{"formula": "W(110)/amorphous SiO₂/W(110) with an excess of 1.8 O atoms nm⁻²", "case": "Si atom (bonded to 4 O at 1.60 to 1.62 Å; 4.6 Å into the amorphous SiO2 from the electrode's outer plane) in a stack", "xc": "DFT-r2SCAN", "remark": "one small model of the interface; the stack has a lower, rebuilt form", "Si Bader charge (ground state) [e]": 3.37, "electron gain on the core-hole atom in bands within about 1 eV of the Fermi level": 0.01}
{"formula": "monoclinic ZrO₂(1̄11), hydroxylated (4.5 bridging OH per nm²)", "case": "reaction O-H* + MoO2Cl2 → O-MoO2Cl* + HCl at a full inhibitor layer of acetylacetone (enol) (bound by Hacac + OH* → C5H7O2* + H2O; 3.0 per nm²), less one molecule per cell,, lateral cell area 1.33 nm², under 10 Pa of gas", "xc": "transition-state theory on HSE06-D3(BJ)//r²SCAN+rVV10", "remark": "not checked against measurements; from a constrained structure, not a true saddle; the reference layer relaxed to a lower form; with estimated vibrations", "lg(r_net / s⁻¹) per site, competing pathways excluded, T = 250 °C": 4.2, "lg(r_net / s⁻¹) per site, competing pathways excluded, T = 400 °C": 4.2, "lg(r_net / s⁻¹) per site, competing pathways excluded, T = 550 °C": 4.1}
{"formula": "amorphous InGaZnO₄ surface with an OH density of 6.9 nm⁻²", "case": "reaction O-SiH3* + H2O → O-SiH2(OH)* + H2 (co-reactant's ligand exchange; following O-H* + SiH3(NiPr2) → O-SiH3* + HNiPr2; the grafted Si is bonded to one O of the surface), A = 1.16 nm² per surface cell", "xc": "transition-state theory on HSE06-D3(BJ)//r²SCAN+rVV10", "remark": "r2SCAN+rVV10 missed its lab check on barriers; a higher saddle may lie on the way; one patch of a glass that a learned potential made; the barrier may be largely the molecule's release from another site", "log10 r (r in s⁻¹ per free site), from the gas phase at 1 Torr and 200 °C": -4.9, "log10 r (r in s⁻¹ per free site), from the gas phase at 1 Torr and 300 °C": -4.1, "log10 r (r in s⁻¹ per free site), from the gas phase at 1 Torr and 400 °C": -3.5, "log10 k (s⁻¹) for barrier crossing from the adsorbed state, 100 °C": -7.0, "log10 k (s⁻¹) for barrier crossing from the adsorbed state, 200 °C": -2.9, "log10 k (s⁻¹) for barrier crossing from the adsorbed state, 300 °C": -0.2}
{"formula": "monoclinic HfO2", "sg": "P21/c", "case": "vacancy of O, charge -1, spin 1/2, on the O site with 4 Hf at a mean 2.20 Å, about C1 symmetry, nucleus: Hf with 6 O at 2.02 to 2.29 Å, 3.27 Å from the atom with the most spin", "xc": "r²SCAN on HSE06 geometries", "remark": "hardly checked against measurements for such a metal; the orbital term is left out, and may be large; the isotropic part lacks core polarization", "isotropic hyperfine coupling constant of ¹⁷⁷Hf [MHz]": -8.90, "dipolar ¹⁷⁷Hf hyperfine coupling constant T (A∥ = a_iso + 2T) [MHz]": 3.14}
{"formula": "clean (0001) facet of Ru", "case": "dichlorobis(cyclopentadienyl)hafnium adsorbed, lateral cell area 1.01 nm², under 10 Pa of gas", "xc": "transition-state theory on optB88-vdW//r²SCAN+rVV10", "remark": "not checked against measurements", "log10 of the equilibrium fractional coverage by the intact molecule at 250 °C, ignoring reactions": -0.1}
{"formula": "monoclinic (P21/c) Hf0.5Zr0.5O2", "case": "clamped to the polar phase's (101) plane at -2% biaxial strain, in its own lowest orientation, one quasi-random Hf16Zr16O64 cell", "xc": "r²SCAN+rVV10", "remark": "the monoclinic phase is strongly distorted", "mean BEC of Hf [e]": 5.27, "mean BEC of Zr [e]": 5.34, "mean BEC of O [e]": -2.65}
{"formula": "gaseous HfMe", "xc": "PBE0-D3(BJ)", "remark": "spin-orbit coupling is treated only roughly", "electric dipole moment [D]": 0.37, "HOMO level [eV]": -4.46, "theoretical HOMO-LUMO energy gap [eV]": 2.89, "zero-point vibrational correction [kJ/mol]": 84.6, "standard molar entropy at 298 K [J/(mol K)]": 274, "calculated harmonic wavenumber of the strongest IR absorption band [1/cm]": 1138}
{"formula": "substitutional La_Al in the a-Al₂O₃-based stack between Mo(110) electrodes, O excess 6.2 nm⁻²", "case": "distance to the outermost electrode plane 5.5 Å, interface 1, in am-Al₂O₃, coordination 5 O, sheet density 8.9×10¹³ cm⁻²", "xc": "LAK", "remark": "one site in one model; the defect moves or rebonds away from this site; another charge is nearly as low", "ΔN_Bader of the electrode due to the defect (positive for electrons gained)": -0.26, "charge state of the La atom by Bader charge partitioning [e]": 2.24}
{"formula": "SiCl₂ adsorbed on the ScSi (010) face terminated by scandium and silicon (c axis shortest, b axis longest)", "xc": "detailed balance with unit sticking on r²SCAN+rVV10//rev-vdW-DF2", "remark": "the same calculation in rev-vdW-DF2 missed its lab check on binding energies", "lg(k_des/s⁻¹) at T = 200 °C": -19.1, "lg(k_des/s⁻¹) at T = 300 °C": -12.9, "lg(k_des/s⁻¹) at T = 400 °C": -8.6}
{"formula": "gas-phase dissociation SnCl2(NHMe2)⁺ → SnCl2 + HNMe2⁺", "xc": "ωB97M-V//ωB97X-D3(BJ)", "remark": "not checked against measurements", "0 K dissociation energy [eV]": 0.87}
{"formula": "gas-phase EI fragmentation pathway BF(NH₂) + e⁻ → B(NH₂) + F⁺ + 2e⁻", "xc": "B2GP-PLYP-D3(BJ)//ωB97X-D3(BJ)", "remark": "not checked against measurements", "thermochemical threshold at 0 K [eV]": 23.01}
{"formula": "amorphous MgAl2O4", "case": "reaction Mg-O + H2O → Mg-OH + H-O of one molecule with one Mg-O bond, at one 2.2 Å bond picked as typical, with the attacked Mg bonded to 5 O, and the leaving O to 2 Al and 2 Mg at angles of 90°, 95° and 106° to the bond", "xc": "r²SCAN+rVV10", "remark": "this method missed its lab check on reaction energies; a learned potential made the glass; other bonds change too; the search is unsure in glasses with a metal", "reaction energy relative to the gas-phase molecule and the pristine glass (negative = exothermic) [eV]": 0.28}
{"formula": "otherwise H-terminated Si(111)", "case": "band of the bend of SiH bonded to three Si (2 modes per cell) at the reacting site after the step SiH4(g) → SiH3* + H* (at two neighbouring top atoms (bare Si and bare Si)), in-plane cell area of 1.2 nm²", "xc": "DFT-PBEsol", "remark": "the product may have lower forms", "intensity-weighted band centre (harmonic) [1/cm]": 591}
{"formula": "H interstitial near the amorphous HfO₂/amorphous Al₂O₃ interface", "case": "d = 1.4 Å from interface 2 into a-Al₂O₃, bonding: 1 O (q = +1), 2 Hf (q = -1)", "xc": "TASK", "remark": "one site in one model; a metastable level in HSE06; the H stays a proton, with its electrons on the stack's own atoms; not converged with the cell's size; its depth differs with its charge; the same calculation in HSE06 missed its lab check", "ε(0/-1) − E_VBM, a-HfO₂ [eV]": 1.26}
{"formula": "amorphous SiO₂ surface with an OH density of 4.1 nm⁻²", "case": "RuO4 adsorbed on a full inhibitor layer of HCOOH (bound by HCOOH + OH* → CHO2* + H2O; 4.1 per nm²), less one molecule per cell,, A = 1.45 nm² per cell", "xc": "transition-state theory on HSE06-D3(BJ)//r²SCAN+rVV10", "remark": "not checked against measurements; one patch of a glass that a learned potential made; the slab has a lower form; with estimated vibrations", "Arrhenius E_des for intact molecular desorption at 250 °C [eV]": 0.59, "log10 of the molecular desorption rate constant in s⁻¹ at 150 °C": 8.3, "log10 of the molecular desorption rate constant in s⁻¹ at 250 °C": 9.7, "log10 of the molecular desorption rate constant in s⁻¹ at 350 °C": 10.6}
{"formula": "strontium–lutetium neutral-atom pair in isolation", "case": "pair energy minus the sum of the isolated-atom energies, lowest state found", "xc": "scalar-relativistic LDA", "remark": "not checked against measurements", "interaction energy at a separation of 2.4 Å [eV]": 0.986, "interaction energy at a separation of 2.6 Å [eV]": 0.246, "interaction energy at a separation of 2.8 Å [eV]": -0.205, "interaction energy at a separation of 3 Å [eV]": -0.409}